DFT results

SiMe3(NMe2) adsorbed on Si(110), with one H on each top Si atom, molecular adsorbate, areal density 0.80 nm⁻²; HSE06-D3//r2SCAN+rVV10 (remark: not checked against measurements); E_ads (negative for stable adsorption): -0.53 eV
HF adsorbed on the α-cristobalite SiO2 (101) surface with 2.4 OSiMe3 nm⁻² and 2.4 OH nm⁻², molecular adsorbate, areal density 0.61 nm⁻²; CCSD(T)-corrected RPA+rSE//r2SCAN+rVV10 (remark: not checked against measurements; one of several forms of this termination); E_ads (negative for stable adsorption): -0.56 eV
HNEt2 adsorbed on bare Ru(0001), molecular adsorbate, areal density 0.99 nm⁻²; vdW-DF2 (remark: the same calculation in r2SCAN+rVV10 missed its lab check); E_ads (negative for stable adsorption): -1.02 eV
Al(CH3)3 on mono-Cl-terminated Ge(100)-2×1 (one Cl per dimer atom), molecular adsorbate, areal density 0.78 nm⁻²; r2SCAN+rVV10 in VASP (remark: not checked against measurements; counts from the monomer, though the vapour can be largely dimers; at best metastable, as a reacted form is lower in r2SCAN+rVV10); E_ads (negative for stable adsorption): -0.40 eV
Mo/N-terminated β-Mo2N(001) with adsorbed CH3C(CH2)NH2; RPBE//rev-vdW-DF2 (remark: the same calculation in rev-vdW-DF2 missed its lab check); adsorption energy (negative values indicate binding): -0.74 eV; E_form (ref. CH4(g), NH3(g), H2(g)): 2.90 eV
2,4-dimethyl-1,3-pentadiene adsorbed on bare Cu(111), molecular adsorbate, areal density 1.14 nm⁻²; rev-vdW-DF2 (remark: the same calculation in r2SCAN+rVV10 missed its lab check); E_ads (negative for stable adsorption): -0.84 eV
AlMe2Cl adsorbed on hydroxylated monoclinic HfO2(-111), with 2.3 terminal OH and 2.3 bridging OH per nm², molecular adsorbate, areal density 0.76 nm⁻²; RPA+rSE@PBEsol//r2SCAN+rVV10 (remark: not checked against measurements; counts from the monomer, though the vapour can be largely dimers); E_ads (negative for stable adsorption): -2.33 eV
CpH adsorbed on Ni/Si-terminated NiSi(010) (axes b < a < c); rev-vdW-DF2 (remark: this method missed its lab check); adsorption energy (negative values indicate binding): -2.32 eV; formation energy w.r.t. CH4(g) + H2(g): 3.68 eV
AlEt3 adsorbed on a free monolayer of MoS2, with one top S in 16 missing, molecular adsorbate, areal density 0.72 nm⁻²; HSE06-D3//r2SCAN+rVV10 (remark: not checked against measurements; counts from the monomer, though the vapour can be largely dimers); E_ads (negative for stable adsorption): -1.15 eV
C2H6 on β-Si3N4(0001) with 6.0 F and 6.0 NH per nm², molecular adsorbate, areal density 0.67 nm⁻²; r2SCAN+rVV10 (remark: not checked against measurements); E_ads (negative for stable adsorption): -0.28 eV
SiH2F2 adsorbed on Si-terminated ZrSi2(021) (axes c < a < b); optB88-vdW//rev-vdW-DF2 (remark: the same calculation in rev-vdW-DF2 missed its lab check); adsorption energy (negative values indicate binding): -0.36 eV; E_form (ref. HF(g), SiH4(g), H2(g)): -2.94 eV
AlMe3 adsorbed on AlN(0001), with OH on three in four of the top Al atoms and H2O on the rest, coverage 1.00 per nm², intact; RPBE-D3//r2SCAN+rVV10 (remark: not checked against measurements; the slab has an unscreened polarization field; counts from the monomer, though the vapour can be largely dimers; the surface is metastable, as it has a lower form); E_ads (negative for stable adsorption): -1.01 eV
atomic F adsorbed on 4H-SiC(000-1), with one H on each top C atom, adsorbate density 1.02 nm^-2; rev-vdW-DF2//r2SCAN+rVV10 (remark: not checked against measurements; a bond of the surface opens); E_ads (negative for stable adsorption): -2.99 eV; adsorption energy relative to ½ F2: -1.81 eV
single O atom on GaN(0001) whose outermost Ga atoms carry NH2 (75%) and NH3 (25%), adsorbate density 0.95 nm^-2; RPBE-D3//r2SCAN+rVV10 (remark: not checked against measurements; the slab has an unscreened polarization field); E_ads (negative for stable adsorption): -2.90 eV; adsorption energy relative to ½ O2: -0.01 eV
H2 on Rh(211) at an initial Cp coverage of 2.2 nm⁻², simulation cell of 1.78 nm² in the surface plane; r2SCAN+rVV10//rev-vdW-DF2 (remark: the same calculation in rev-vdW-DF2 missed its lab check on clean surfaces; the layer rearranges into a higher form than its reference, and a lower one may exist; it may split as it lands; the slab's lower magnetic state isn't used); adsorption energy (negative values indicate binding): -0.32 eV
CF3CH2OH adsorbed on hydroxylated α-Al2O3(0001), with 15.3 bridging OH per nm², coverage 0.73 per nm², intact; HSE06-D3//r2SCAN+rVV10 (remark: not checked against measurements); E_ads (negative for stable adsorption): -0.85 eV
OH adsorbed on bare C54-TiSi2(001), coverage 0.64 per nm², intact; optB88-vdW (remark: not checked against measurements; the thin slab distorts; the surface is metastable, as it has a lower form); E_ads (negative for stable adsorption): -4.46 eV
SiMe3(NMe2) adsorbed on bare anatase TiO2(101), molecular adsorbate, areal density 0.86 nm⁻²; RPA+rSE@PBEsol//r2SCAN+rVV10 (remark: not checked against measurements); E_ads (negative for stable adsorption): -1.50 eV
Al(CH3)F2 adsorbed on Al/Ir-terminated IrAl(110); RPBE//rev-vdW-DF2 (remark: the same calculation in rev-vdW-DF2 missed its lab check); adsorption energy (negative values indicate binding): -1.30 eV; ΔE_form (ref. Al(s), CH4(g), HF(g), H2(g)): -3.18 eV
SiCl4 adsorbed on Si-terminated Mo3Si(110); RPBE//rev-vdW-DF2 (remark: the same calculation in rev-vdW-DF2 missed its lab check); adsorption energy (negative values indicate binding): 0.30 eV; E_form (ref. HCl(g), SiH4(g), H2(g)): -2.45 eV
SiCl4 on clean In0.5Ga0.5As(110), molecular adsorbate, areal density 0.69 nm⁻²; RPA@PBEsol//r2SCAN+rVV10 (remark: not checked against measurements; the alloy is an ordered stand-in; at best metastable, as a reacted form is lower in r2SCAN+rVV10); E_ads (negative for stable adsorption): -0.39 eV
OH on clean MgO(100), molecular adsorbate, areal density 0.71 nm⁻²; RPBE-D3//r2SCAN+rVV10 (remark: not checked against measurements); E_ads (negative for stable adsorption): -1.13 eV
cyclic CH2CH2CH2CHCH adsorbed on Si-terminated TaSi2(10-12); optB88-vdW//rev-vdW-DF2 (remark: the same calculation in rev-vdW-DF2 missed its lab check); adsorption energy (negative values indicate binding): -1.02 eV; formation energy w.r.t. CH4(g) + H2(g): 3.78 eV
butanal adsorbed on bare Cu2O(111), coverage 0.81 per nm², intact; rev-vdW-DF2//r2SCAN+rVV10; E_ads (negative for stable adsorption): -1.13 eV
N2O adsorbate on hydroxylated hexagonal wurtzite ZnO(10-10) with surface densities of 3.0 nm⁻² terminal OH, 3.0 nm⁻² bridging OH and 3.0 nm⁻² H2O, molecular adsorbate, areal density 0.75 nm⁻²; RPBE-D3//r2SCAN+rVV10 (remark: not checked against measurements); E_ads (negative for stable adsorption): -0.29 eV
SiCl3OC(CH3)(CHC(CH3)(O)) adsorbed on Ru/Si-terminated CsCl-type RuSi(110); r2SCAN+rVV10//rev-vdW-DF2 (remark: the same calculation in rev-vdW-DF2 missed its lab check; a lower, chelated state may have been missed); adsorption energy (negative values indicate binding): -1.23 eV; formation energy w.r.t. CH4(g), H2O(g), SiH4(g), HCl(g) and H2(g): 1.80 eV
octafluorocyclobutane adsorbed on bare bixbyite Y2O3(111), molecular adsorbate, areal density 0.52 nm⁻²; RPBE-D3//r2SCAN+rVV10 (remark: not checked against measurements); E_ads (negative for stable adsorption): -0.33 eV
SiHF3_ads on molybdenum (111); optB88-vdW//rev-vdW-DF2 (remark: the same calculation in rev-vdW-DF2 missed its lab check; some starts fell apart, so it may be short-lived); adsorption energy (negative values indicate binding): -0.39 eV; E_form (ref. HF(g), SiH4(g), H2(g)): -4.46 eV
MgCp2 adsorbed on bare bixbyite In2O3(111), molecular adsorbate, areal density 0.56 nm⁻²; ωB97M-V//r2SCAN+rVV10 (remark: not checked against measurements; partly dissociated, with a bond stretched by over 18%); E_ads (negative for stable adsorption): -2.00 eV
atomic F adsorbed on bare tetragonal SrTiO3(001), TiO2-ended, coverage 0.83 per nm²; rev-vdW-DF2//r2SCAN+rVV10 (remark: not checked against measurements; a self-trapped state could be lower; the gap nearly closes, so it's sensitive to the cell and method; the real surface's reconstruction is left out); E_ads (negative for stable adsorption): -3.81 eV; adsorption energy relative to ½ F2: -2.63 eV
O* on clean GaSb(110), adsorbate density 0.63 nm^-2; r2SCAN+rVV10 (remark: this method missed its lab check); E_ads (negative for stable adsorption): -4.70 eV; adsorption energy relative to ½ O2: -1.87 eV
SiF4 on 1L h-BN, free-standing, molecular adsorbate, areal density 0.74 nm⁻²; RPBE-D3//r2SCAN+rVV10 (remark: not checked against measurements); E_ads (negative for stable adsorption): -0.19 eV